Relaxed structures from a DFT study of the etch step (*Ge)(*GeF)(*Si)SiF + F(g) → (*GeF)(*Si)SiF2 + *Ge• (F• breaking the Si-Ge back bond, from the Si side) on Si0.5Ge0.5(100)-(2×1), with one F on each dimer atom

They can include metastable forms and reference structures, such as a clean host or a free molecule. Learned potentials proposed many of the starting structures, and made any amorphous part.

A slab (F9Ge28H16Si28, net moment 1 μB), relaxed in r2SCAN+rVV10 with the first 32 atoms held:
81
Lattice="11.0667 0 0 0 11.0667 0 0 0 25" pbc="T T F"
H 3.598 0.842 6.015
H 9.121 0.841 6.006
H 4.704 1.916 6.021
H 10.257 1.954 6.036
H 0.807 3.582 6.037
H 6.372 3.599 6.017
H 1.93 4.685 6.029
H 7.483 4.721 6.046
H 9.133 6.326 6.044
H 3.584 6.371 6
H 4.724 7.488 6.036
H 10.237 7.505 6.044
H 0.831 9.102 6.049
H 6.342 9.119 6.042
H 1.928 10.234 6.017
H 7.467 10.225 6.018
Ge 2.767 0 6.959
Ge 8.3 0 6.959
Si 0 2.767 6.959
Ge 5.533 2.767 6.959
Ge 2.767 5.533 6.959
Si 8.3 5.533 6.959
Si 0 8.3 6.959
Si 5.533 8.3 6.959
Si 1.383 1.383 8.343
Ge 6.917 1.383 8.343
Si 4.15 4.15 8.343
Ge 9.683 4.15 8.343
Si 1.383 6.917 8.343
Si 6.917 6.917 8.343
Ge 4.15 9.683 8.343
Ge 9.683 9.683 8.343
Si 2.728 2.805 9.67
Si 0.033 5.524 9.704
Ge 5.538 5.53 9.726
Ge 2.756 8.282 9.737
Si 8.262 8.295 9.692
Si 5.552 11.037 9.72
Ge 0.001 0.044 9.764
Ge 8.329 2.751 9.782
Ge 4.118 1.381 10.986
Ge 9.648 6.897 11.021
Si 1.354 4.127 11.101
Si 6.944 4.169 11.076
Si 1.406 9.701 11.061
Si 9.711 1.41 11.21
Ge 4.157 6.918 11.209
Ge 6.904 9.64 11.173
Ge 5.544 2.782 12.379
Si 8.269 5.534 12.425
Ge 0 8.327 12.38
Si 2.776 11.059 12.377
Ge 8.334 0.002 12.596
Si 0.036 2.778 12.554
Ge 2.705 5.5 12.574
Si 5.53 8.274 12.656
Si 1.44 1.318 13.807
Si 4.108 9.76 13.844
Ge 6.822 1.393 13.924
Ge 4.192 4.102 13.892
Ge 9.672 4.221 13.885
Si 6.963 6.832 13.919
Ge 1.297 6.957 13.942
Si 9.796 9.682 13.875
Si 5.006 0.434 15.131
Ge 3.282 2.188 15.104
Ge 8.842 7.85 15.057
Ge 2.245 8.896 15.079
Si 0.497 10.64 15.078
Ge 7.838 3.211 15.164
Si 10.535 6.057 15.165
Si 6.62 5.265 15.696
F 5.225 5.224 16.454
F 5.386 0.015 16.618
F 8.356 8.431 16.627
F 0.127 11.063 16.566
F 2.757 2.56 16.72
F 8.471 2.602 16.672
F 10.894 5.658 16.661
F 2.71 8.522 16.716
F 7.637 5.76 16.827
